Task: estimate the r²SCAN result for the (001) face of orthorhombic zirconium disilicide (ZrSi<sub>2</sub>) in Cmcm, orthorhombic (9.2 Å thick layer) (remark: doubtful: it includes the strain energy of another functional's geometry).
Answer: surface energy 1.58 J/m²

Q: What does PET-MAD-S 1.6 (machine-learned potential) give for monoclinic ZrTa<sub>4</sub>C<sub>5</sub> in C2/m, monoclinic?
A: The shear modulus (Hill average) is 148.4 GPa, the Young's modulus (Hill average) is 371.4 GPa, the Poisson's ratio (Hill average) is 0.251, the longitudinal speed of sound in a polycrystal is 5.936 km/s, the transverse speed of sound in a polycrystal is 3.422 km/s and the elastic Debye temperature is 501.7 K.
In the lab, ZrTa4C5 (Fm-3m) shows a shear modulus of 178 GPa (298 K, about 91% dense), a Young's modulus of 406.4 GPa (298 K, about 91% dense) and a Poisson's ratio of 0.212 (298 K, about 89% dense).